DFT results

## PtSi4Zr4 in C2/m
PET-OMat-S (machine-learned potential) results
compression modulus: 147 GPa